First-principles data

crystal & system & functional & remark & quadrupolar coupling constant of ⁹¹Zr [MHz] \\
\hline
baddeleyite (zirconium(IV) oxide) & niobium–hydrogen complex (Nb(Zr)–H(i)), charge -1, spin 1/2, about C1 symmetry, nucleus: Zr with 7 O at 2.07 to 2.27 Å, 3.53 Å from the atom with the most spin & DD-PBE0 on HSE06 geometries & not checked against measurements & -18.9 \\